compound & symmetry & system & functional & result \\
\hline
Tc₉Mo₂Ta₉ & Pmmm & - & DFT-r2SCAN & volume 16 A^3/atom \\
ScTi2N3 & C2/m & - & DFT-r2SCAN & bulk modulus B 267 GPa \\
InBa₃P₃ & Pnma & - & DFT-r2SCAN & total magnetic moment per atom 0.0 μ_B/atom \\
BiZnO3 & R3 & - & DFT-r2SCAN & total magnetic moment per atom 0.0 μ_B/atom \\
cubic inverse perovskite Ca₃GeO & - & temperature: 300, doping: 18 & r2SCAN with spin-orbit coupling & electron conductivity effective mass at n = 10¹⁸ cm⁻³ and 300 K 0.12 m_0; peak thermoelectric power factor (PF) for electrons at room temperature with a constant relaxation time of 10 fs 4.5 μW/(cm K²); n-type PF_max (best axis, 300 K, τ = 10 fs) 4.5 μW/(cm K²); p-type conductivity effective mass (10¹⁸ cm⁻³, 300 K) 0.12 m_0; p-type PF_max (300 K, τ = 10 fs) 3.9 μW/(cm K²); peak thermoelectric power factor (PF) for holes along the most favourable axis at room temperature with a constant relaxation time of 10 fs 3.9 μW/(cm K²) \\
Si₃O₆S & Cm & - & the Bethe-Salpeter equation (on r2SCAN's bands) & lowest singlet exciton binding energy from the Bethe–Salpeter equation 3.017 eV; offset above S_1 of the lowest singlet exciton that is not optically dark 560 meV; singlet–triplet exchange splitting of the lowest exciton 1213.3 meV \\
NaBi3 & Pm-3m & - & PBEsol with the coupling to phonons & Sommerfeld coefficient 14.29 mJ/(mol K²) \\
InPbBa₂O₆ & C2/m & - & r2SCAN+rVV10 & E_form -2.0 eV per atom \\
DyNaF₄ & Pnma & - & DFT-r2SCAN & volume 12 A^3/atom \\
BiGeTe₄ & P-3m1 & - & DFT-HSE06 & calculated E_g^dir 0.93 eV \\
TaNaSiO₅ & C2/c & - & HSE06+D3 & E_form -2.8 eV per atom \\
Hf2Mn3Co & P4332 & - & DFT-r2SCAN & rigidity modulus 86 GPa; Young's modulus E 209 GPa \\